| crystal | space group | case | theory | remark | K 2p core-level shift with respect to the potassium interstitial in the +1 charge state [eV] |
|---|---|---|---|---|---|
| α-quartz SiO2 | P3221 | Hf on Si's site next to interstitial K, charge +1, atom: K with 8 O at 2.42 to 2.98 Å and 3 Si at 2.96 to 3.09 Å, part of the defect | HSE06 ΔSCF on r2SCAN geometries | such values missed their lab check, which had only other elements | -0.12 |